First-principles data

- low-density a-InGaZnO$_{4}$ (ρ = 5.24 g/cm³), O atom (bonded to 2 Ga and 1 Zn at 1.84 to 1.93 Å), pristine structure from quench run 5: r2SCAN with semicore states (remark: such values missed their lab check; a learned potential made the glass) electric quadrupole coupling constant C_Q of the O-17 nucleus 5.52 MHz